Computed values

r2SCAN+U shifted to the HSE06 gap run on ZnMnO3 [Pnma] finished: refractive index at 589 nm (along a) = 2.31, refractive index at 589 nm (along b) = 2.47, refractive index at 589 nm (along c) = 2.52
r2SCAN+rVV10 shifted to the HSE06 gap run on Ge1 Na1 Se2 [P2/m] finished: refractive index at 589 nm (nearly perpendicular to the ab plane) = 2.54, refractive index at 589 nm (along b) = 2.63, refractive index at 589 nm (at 9° from a) = 2.78
r2SCAN shifted to the HSE06 gap + spin-orbit coupling run on K1 O2 Pa1 S1 [P4mm] finished: refractive index at 589 nm (across c) = 2.06, refractive index at 589 nm (along c) = 2.39
r2SCAN shifted to the HSE06 gap run on F6 Na1 Tl1 Zn2 [P4/mmm] finished: refractive index at 589 nm (across c) = 1.68, refractive index at 589 nm (along c) = 1.67
r2SCAN shifted to the HSE06 gap run on O7 P2 Tc1 [P21] finished: refractive index at 589 nm (at 30° from c) = 1.77, refractive index at 589 nm (along b) = 1.82, refractive index at 589 nm (at 13° from a) = 1.84
r2SCAN+U shifted to the HSE06 gap run on Fe1 Mg1 O7 P2 [P-1] finished: refractive index at 589 nm (at 42° from c) = 1.67, refractive index at 589 nm (at 55° from a) = 1.69, refractive index at 589 nm (at 30° from b) = 1.70
r2SCAN+rVV10 shifted to the HSE06 gap run on Cl5 K1 Mg1 Zn1 [C2/c] finished: refractive index at 589 nm (at 3° from a) = 1.69, refractive index at 589 nm (along b) = 1.70, refractive index at 589 nm (nearly perpendicular to the ab plane) = 1.71
r2SCAN+rVV10 shifted to the HSE06 gap run on C1 Cl8 Si3 [P-1] finished: refractive index at 589 nm (at 46° from b) = 1.76, refractive index at 589 nm (at 24° from a) = 1.78, refractive index at 589 nm (at 44° from b) = 1.79
r2SCAN+rVV10 shifted to the HSE06 gap run on C6H12N2O8S2 [P-1] finished: refractive index at 589 nm (at 18° from a) = 1.56, refractive index at 589 nm (at 23° from b) = 1.71, refractive index at 589 nm (at 49° from c) = 1.72
r2SCAN shifted to the HSE06 gap run on Au1 O8 Rb1 S2 [P-1] finished: refractive index at 589 nm (at 47° from b) = 1.61, refractive index at 589 nm (at 40° from a) = 2.01, refractive index at 589 nm (at 40° from c) = 2.05
r2SCAN+rVV10 shifted to the HSE06 gap run on I5 Rb3 Tl2 [C2/m] finished: refractive index at 589 nm (nearly perpendicular to the ab plane) = 2.00, refractive index at 589 nm (at 4° from a) = 2.03, refractive index at 589 nm (along b) = 2.04
r2SCAN+rVV10 shifted to the HSE06 gap run on Ag1 Ca1 Te3 Y1 [Cmcm] finished: refractive index at 589 nm (along a) = 3.30, refractive index at 589 nm (along b) = 3.46, refractive index at 589 nm (along c) = 3.31